Calculated properties

Within HSE06, tetragonal CaPdAl₆ (space group P4/mmm) is found to have a density of electronic states g(E) within roughly 0.2 eV on either side of the Fermi level of 0.257 states/eV per atom.
Within LDA, TiN (space group P-6m2) (on the lattice of MoN) is found to have a total magnetic moment per atom of 0.11 μB/atom.
orthorhombic Tl₂PdCl₃Br (space group Amm2) was studied in r²SCAN, where its computed direct band gap equals 1.605 eV.
Within PET-MAD-S 1.6 (machine-learned potential), rock-salt indium arsenide (space group Fm3̄m) (uniaxial strain ∥ [110]: -4.5%) is found to have an elastic strain energy of 10.64 meV per atom and a uniaxial tensile stress (negative in compression) of -3.499 GPa.
Within HSE06, rhombohedral ZnIn₄As₄S (space group R3m) is found to have a formation energy of -0.43 eV atom⁻¹.
NbPd6Sb (space group P4/mmm) was studied in r²SCAN, where its phonon-limited in-plane resistivity ρab at 300 K equals 38.77 μΩ·cm, its c-axis electron-phonon resistivity at 300 K equals 47.06 μΩ·cm, its dimensionless electron–phonon coupling λel-ph equals 0.322 and its electronic mean free path at T = 300 K equals 4.947 nm.
Within SevenNet-l3i5 (machine-learned potential), tetragonal Ag₂HgSnSe₄ (space group I4̄2m) is found to have a modulus of rigidity (Hill average) of 11.35 GPa, a Hill-averaged Young's modulus of 31.27 GPa, an elastic tensor component C11 of 51.41 GPa, an elastic tensor component C12 of 38.66 GPa, an elastic tensor component C13 of 37.29 GPa and an elastic tensor component C33 of 52.04 GPa.
tetragonal Ge₂C₃ (space group I4̄m2) was studied in DD-RSH-CAM, where its computed energy band gap equals 2.04 eV.
rhombohedral CaHfSb₂ (space group R3m) was studied in MS0, where its formation energy equals -0.68 eV atom⁻¹.
PbSn3TeSe3 (space group Amm2) was studied in GGA-PBEsol, where its V/N equals 28.2 Å^3/atom.
Within PET-OMAD-S+D3(BJ) (machine-learned potential), Sc2InYN4 (space group Cmmm) is found to have a lowest zone-centre optic mode frequency (negative when imaginary) of 135.7 1/cm, an orientation-averaged phonon thermal conductivity at 300 K of 9.505 W/m·K and a mean phonon thermal conductivity κph at 300 K, excluding phonon-isotope scattering of 9.510 W/m·K.
Within GAM, monoclinic SrCaPbSnO₆ (space group Pc) is found to have a me* of 0.53 mₑ.
orthorhombic WRu₂Ir (space group Cmcm) was studied in GGA-PBEsol, where its bulk resistivity at room temperature equals 14.5 μΩ·cm.
orthorhombic ThTeF₂ (space group Pmmn) (uniaxial strain ∥ [001]: -0.8%) was studied in GGA-PBEsol, where its lowest zone-centre optic mode frequency (negative when imaginary) equals 65.38 1/cm.
trigonal CsLiGeF₆ (space group P312) was studied in HSE06, where its unit cell dimension a equals 5.229 Å, its lattice parameter c equals 6.513 Å, its theoretical density equals 3.516 g cm⁻³, its mean NN distance equals 1.966 Å, its shortest F–neighbor distance in the first coordination shell equals 1.806 Å and its distance from F to its farthest first-shell neighbor equals 1.806 Å.
Within r²SCAN, monoclinic gallium(III) telluride (space group Cc) is found to have a computed energy band gap of 0.97 eV. As measured, Ga2Te3 (F-43m) has a band gap of 1.3 eV.